Calculated properties

Calculations on the reaction Ru(Me-amd)(CO)* → Ru(CO)* + Me-amd* on Al/Ru-terminated RuAl(110) (Me-amd: N,N'-dimethylacetamidinate) with rev-vdW-DF2 (remark: this method missed its lab check) yield an E_TS − E_IS, with the adsorbed reactant as initial state of 0.67 eV.
Calculations on the reaction Ru(hfac)2(CO)2* → Ru(hfac)2(CO)* + CO* on Ru(0001) precovered with 23.9 B per nm² (1.59 nm² cell, hfac: hexafluoroacetylacetonate) with r2SCAN+rVV10//rev-vdW-DF2 (remark: the same calculation in rev-vdW-DF2 missed its lab check on clean surfaces' barriers; the barrier may be too high, as the path starts above the reactants' lowest state; the search may have missed a lower arrangement of the layer) yield an E_TS − E_IS, with the adsorbed reactant as initial state of 1.53 eV, an E_TS − E(gas-phase reactant) of 0.17 eV and a change in transition-state energy from the clean surface, with both energies relative to the gas of 4.15 eV.
Calculations on cyclo[CCH₂CH₂CHCHCH₂CH₂CH]* → cyclo[CCCH₂CH₂CHCHCH₂CH₂]* + H* on Ir(100) with rev-vdW-DF2 (remark: this method missed its lab check) yield an E_TS − E_IS, with the adsorbed reactant as initial state of 0.12 eV.
Calculations on HCOOH* → HCOO* + H* on Rh(211) precovered with 9.4 CO/nm² (surface cell area 1.07 nm²) with optB88-vdW//rev-vdW-DF2 (remark: the same calculation in rev-vdW-DF2 missed its lab check on clean surfaces' barriers) yield an E_TS − E_IS, with the adsorbed reactant as initial state of 1.15 eV, a reverse reaction barrier with respect to separately adsorbed products of 0.81 eV, an E_TS − E(gas-phase reactant) of 0.36 eV and a change in transition-state energy from the clean surface, with both energies relative to the gas of 1.01 eV.
With optB88-vdW//rev-vdW-DF2, we obtain for the reaction Al(CH3)3* → Al(CH3)2* + CH3* on Mo(321) precovered with 7.2 Cl per nm² (1.11 nm² cell) (remark: the same calculation in rev-vdW-DF2 missed its lab check on clean surfaces' barriers; an adsorbed state may be short-lived; the layer rearranges into a higher form than its reference, and a lower one may exist) an E_TS − E_IS, with the adsorbed reactant as initial state of 0.07 eV.
With RPBE//rev-vdW-DF2, we obtain for the reaction (Cp)* → cyclo[CCHCHCHCH]* + H* on Sc/Si-terminated ScSi(010) (axes c < a < b) an E_TS − E_IS, with the adsorbed reactant as initial state of 1.72 eV.
With optB88-vdW//rev-vdW-DF2, we obtain for the fragmentation of the cyclic adsorbate C(CH₂CH₃)(SiH₃)CHCHCHCH into ethyl-Cp and SiH₃ adspecies on the cobalt/silicon-terminated (110) facet of CoSi₂ (remark: the same calculation in rev-vdW-DF2 missed its lab check; a lower path, on which other bonds change too, may exist; it probably has a faster way to split) an E_TS − E_IS, with the adsorbed reactant as initial state of 1.98 eV and an E_TS − E(gas-phase reactant) of 0.59 eV.
With rev-vdW-DF2, we obtain for the reaction Si3H8* → SiH3SiH2SiH2* + H* on Si-terminated tetragonal MoSi2(112) precovered with 3.6 (Cp) per nm² (surface cell area 1.65 nm²) (remark: this method missed its lab check on clean surfaces' barriers; the layer rearranges into a higher form than its reference, and a lower one may exist; the search may have missed a lower arrangement of the layer) an E_TS − E_IS, with the adsorbed reactant as initial state of 1.09 eV, a reverse reaction barrier with respect to separately adsorbed products of 1.13 eV and an E_TS − E(gas-phase reactant) of 0.68 eV.